PBEsol ΔSCF on r2SCAN+rVV10 geometries run on bare, unpassivated (100) MgO, surface Mg atom (bonded to 5 O, and to Cl of the adsorbate; 0.2 Å above the adsorbate-free surface's top heavy atom) beside reacted HCl (split into Cl (on Mg) and H (on O)), coverage 0.71 per nm² (remark: its lab check passed, but had no case like this; its calibration, in a metal, may not carry over; other products may be lower) finished: core-level Mg 2p3/2 binding energy (from the vacuum level of the adsorbate-free surface, calibrated to one measured line) = 53.70 eV